Compound & Symmetry & Functional & Mixing energy relative to Ga$_4$P$_3$As and Al$_4$P$_3$As in the Cm structure [meV atom⁻¹] \\
\hline
Al2Ga2P3As & Cm & PET-OMat-S (machine-learned potential) & 4.664 \\